Simulation summary

We ran PET-OMat-S (machine-learned potential) on BaSb<sub>2</sub> (Pa-3) and found that its energy relative to the P21/m phase is 471.6 meV atom⁻¹.
When L12 HfRh<sub>3</sub> is calculated with PET-OMat-S (machine-learned potential), the bulk modulus B is 218 GPa.
We ran DFT (PBEsol) on wurtzite Si<sub>0.5</sub>Ge<sub>0.5</sub> and found that its harmonic mean of the directional hole effective masses is 0.167 m0.
When LiO<sub>7</sub>ScV<sub>2</sub> (C2) is calculated with r2SCAN meta-GGA, the largest on-site spin moment is 0.000 μ_B.
We ran DFT (PBE) on In<sub>6</sub>MoTa (P4/mmm) ((100)-plane biaxial strain: +0.5%) and found that its c lattice constant is 9.438 Å, its theoretical density is 9.503 g cm⁻³, its ⟨d<sub>NN</sub>⟩ is 2.990 Å, its distance from tantalum to the closest atom in its first coordination shell is 2.990 Å, its longest Ta–neighbour distance in the first coordination sphere is 3.204 Å and its lattice strain Δd/d<sub>0</sub> of the (100) planes is -0.480 %.
When HfZrN2 (P4/mmm) is calculated with vdW-DF-C09 (remark: doubtful: it includes the strain energy of another functional's geometry), the formation energy from the elements is -2.22 eV per atom.
When C3Si (P-4m2) (-2% biaxial strain in the (001) plane) is calculated with RPBE (remark: without LO-TO splitting), the highest phonon wavenumber at q = 0 (without LO–TO splitting) is 1052 1/cm.
When C<sub>3</sub>Ta<sub>2</sub>Zr (P2<sub>1</sub>/m) (-1% strain applied along the [001] axis) is calculated with DFT (PBEsol), the mean atomic volume is 11.4 A^3/atom.
We ran HSE06 hybrid DFT on an isolated sheet of BiSbTe<sub>3</sub> (+4.5% in-plane biaxial strain) (remark: doubtful) and found that its VBM depth below vacuum is 5.74 eV.
Experiment gives CSi (phase not stated) a formation enthalpy of -65.3 kJ/mol (298 K). We ran SCAN on CSi (P-6m2) (remark: doubtful: it includes the strain energy of another functional's geometry) and found that its formation energy from the elements is 1.10 eV per atom.
We ran CHGNet 0.3.0 (machine-learned potential) on CaCdCo4O8 (F-43m) and found that its lowest optical phonon frequency at Γ (imaginary shown as negative) is 96.62 1/cm.
When Fe2PtPd3Ni2 (Pmm2) (+0.8% biaxial strain in the (001) plane) is calculated with DFT (PBEsol), the mean atomic volume is 13.1 A^3/atom.
We ran DFT (PBE) on CrMo<sub>4</sub>NiP<sub>6</sub> (C2/m) and found that its largest on-site spin moment is 0.000 μ_B.
When a sheet of Sc4COCl4 (+1.5% biaxial strain in its plane) is calculated with DFT (PBEsol), the workfunction is 4.35 eV.
When Bi<sub>2</sub>GeSb<sub>2</sub>Te<sub>7</sub> (P3m1) is calculated with DFT-LDA (remark: doubtful: the gap is so narrow that the bands may be crossed or inverted), the calculated minimum direct band gap is 0.118 eV.
When Co<sub>8</sub>Fe<sub>2</sub>MnNi (Cmm2) ((001)-plane biaxial strain: -1.2%) is calculated with MEAM (force field), the strain energy per atom is 2.430 meV atom⁻¹ and the average in-plane normal stress (+ tensile, − compressive) is -2.938 GPa.
We ran DFT (PBE) on Mg<sub>3</sub>N<sub>2</sub>O<sub>8</sub> (P2<sub>1</sub>/c) (+2% strain applied along the [001] axis) and found that its longest Mg–neighbour distance in the first coordination sphere is 2.171 Å and its mean transverse strain ε<sub>trans</sub> is -0.415 %.
When ordered Sn<sub>0.5</sub>Ge<sub>0.5</sub>O<sub>2</sub> (Cmmm) ((001)-plane biaxial strain: +1.5%) is calculated with DFT (PBEsol), the longest O–neighbour distance in the first coordination sphere is 2.116 Å and the lattice strain Δd/d<sub>0</sub> of the (001) planes is -0.986 %.
We ran GFN1-xTB (tight binding) on ordered Ga<sub>0.5</sub>Al<sub>0.5</sub>P (P-4m2) (-0.75% strain applied along the [001] axis) and found that its strain energy per atom is 0.269 meV atom⁻¹ and its uniaxial stress (tension positive) is -0.517 GPa.
When FeKO<sub>6</sub>Ti<sub>2</sub> (P4/mmm) is calculated with DFT (PBE), the net magnetic moment μ is 0.50 Bohr magnetons per atom.
We ran DFT (PBEsol) on Co<sub>3</sub>Nb<sub>2</sub>Ru<sub>3</sub> (P-4m2) and found that its mean density of states in a window of roughly ±0.2 eV centred on E<sub>F</sub> is 1.081 states/eV per atom.
When Al<sub>3</sub>Co<sub>2</sub> (R-3m) is calculated with DFT (PBEsol), the mean density of states in a window of roughly ±0.2 eV centred on E<sub>F</sub> is 0.694 states/eV per atom, the spin polarization near the Fermi level is -18.83 %, the largest on-site spin moment is 0.573 μ_B, the polarization-averaged intraband plasma energy is 5.706 eV, the ω<sub>p</sub> (basal plane) is 5.138 eV and the intraband plasma frequency ω<sub>p</sub> (E ∥ c) is 6.701 eV.
We ran DFT-LDA on an isolated sheet of GeS (in the unit cell of GeSe) (remark: doubtful) and found that its conduction-band effective mass is 0.26 m0.
When CuLiS (F-43m) (P = 12 GPa) is calculated with DFT (PBEsol), the mean atomic volume is 12.2 A^3/atom.